Q: What does DFT-r2SCAN give for Cs2Mg2KTlTe4 [Cm] (+4.5% shear strain between [100] and [010])?
A: The electron effective mass m* is 0.69 m_0.

Task: estimate the DFT-r2SCAN result for SnO2 [I4/m] (+1.12% shear deformation between [100] and [001]).
Answer: electron effective mass m* 0.31 m_0
When unstrained SnO2 (P42/mnm) is measured, the electron mass is 0.3 m_e (density-of-states).